Calculated properties

crystal, case, method, remark, result
"a-InGaZnO₄ (low density, 4.75 g/cc)", "O atom (bonded to 1 In, 1 Ga and 2 Zn; 2.93 Å from the defect) at an O vacancy holding one H (charge +1; as H on metal; the missing O was bonded to 2 In and 1 Zn; nearest metals In at 1.7 Å, In at 2.4 Å, Ga at 3.1 Å, Zn at 3.3 Å and In at 3.6 Å)", HSE06 on r²SCAN geometries, such values missed their lab check; a learned potential made the glass, ¹⁷O quadrupole coupling constant (C_Q) 3.16 MHz
"In-Ga-Zn oxide (amorphous, 1:1:2 metal atomic ratio)", "O atom (bonded to 1 In, 1 Ga and 2 Zn at 1.95 to 2.27 Å), quenched sample no. 1, free of defects", r²SCAN with semicore states, such values missed their lab check; a learned potential made the glass, ¹⁷O quadrupole coupling constant (C_Q) 2.43 MHz
"In-Ga-Zn oxide (amorphous, 1:3:2 metal atomic ratio)", "O atom (bonded to 2 In and 1 Ga at 1.84 to 2.16 Å), quenched sample no. 5, free of defects", r2SCAN, such values missed their lab check; a learned potential made the glass, ¹⁷O quadrupole coupling constant (C_Q) 5.79 MHz; asymmetry parameter η of the electric field gradient tensor 0.12
"In-Ga-Zn oxide (amorphous, 2:1:1 metal atomic ratio)", "O atom (bonded to 2 In, 1 Ga and 1 Zn; 3.52 Å from the defect) at an O vacancy holding one H (charge +1; as H on metal; the missing O was bonded to 3 In and 1 Zn; nearest metals Zn at 1.9 Å, In at 2.1 Å, In at 2.5 Å, In at 2.6 Å and Zn at 3.5 Å)", HSE06 on r²SCAN geometries, such values missed their lab check; a learned potential made the glass, ¹⁷O quadrupole coupling constant (C_Q) 2.57 MHz
"In-Ga-Zn oxide (amorphous, 3:1:2 metal atomic ratio)", "O atom (bonded to 4 In at 2.11 to 2.36 Å), quenched sample no. 6, free of defects", r²SCAN with semicore states, such values missed their lab check; a learned potential made the glass, ¹⁷O quadrupole coupling constant (C_Q) 1.45 MHz